DFT results

We ran r2SCAN meta-GGA on an O atom (neighbours Ga at 1.89 Å (which has 4 O), Zn at 2.06 Å (4 O), Zn at 2.08 Å (3 O), In at 2.17 Å (5 O); 2.83 Å from the defect) at interstitial H (charge -1; as H on metal; nearest metals Zn at 1.6 Å, Zn at 1.7 Å, Zn at 3.0 Å, Ga at 3.1 Å and Zn at 3.2 Å) in amorphous form of InGaZnO4 (remark: not checked against measurements; a learned potential made the glass; usually not the lowest form at this charge; without the cell's charged background, about 0.2 eV higher per unit of positive charge; with the core hole its sign may differ) and found that its initial-state oxygen 1s core-electron binding energy minus its mean value in the film without defects is 0.39 eV and its O 1s binding energy shift in the initial-state approximation, relative to the same atom without the defect is -0.51 eV.